Formula, Space group, System, Theory, Average Pb–Te nearest-neighbor distance [Å], Average Ag–Te nearest-neighbor distance [Å]
PbxAg1−xTe (x = 0.933), #225, randomly substituted solid solution, r²SCAN+rVV10, 3.23, 3.08